Computed values

Q: What does B2GP-PLYP-D3(BJ)//ωB97X-D3(BJ) give for the gas-phase dissociative ionization e⁻ + LaBr2(NH2) → LaBr(NH2)⁺ + Br + 2 e⁻ (remark: not checked against measurements)?
A: The thermochemical threshold energy at 0 K is 10.14 eV.

Q: What does transition-state theory on rev-vdW-DF2//r²SCAN+rVV10 give for the reaction Si-H* + B2H6 → Si-B2H5* + H2 on Si(110), with one H on each top Si atom (1.25 nm² cell, gas at 10 Pa) (remark: this method missed its lab check on sticking probabilities; a lower path may exist)?
A: The log10 of the net rate per site in s⁻¹, ignoring competing reactions (150 °C) is -15.8, the log10 of the net rate per site in s⁻¹, ignoring competing reactions (250 °C) is -12.5, the log10 of the net rate per site in s⁻¹, ignoring competing reactions (350 °C) is -10.2 and the log10 of the net rate per site in s⁻¹, ignoring competing reactions (450 °C) is -8.5.

Task: estimate the r²SCAN+rVV10//rev-vdW-DF2 result for the reaction of adsorbed MoI$_{4}$ with adsorbed Si to form adsorbed MoI$_{3}$ and adsorbed SiI on the Si-terminated (110) facet of Mo$_{3}$Si (remark: this method puts whole depositions too far uphill).
Answer: reaction energy (each species adsorbed separately) -0.52 eV

Task: estimate the ωB97M-V//PBE0-D3(BJ) result for gaseous MnCp(CO)2(N2).
Answer: ground-state spin multiplicity 1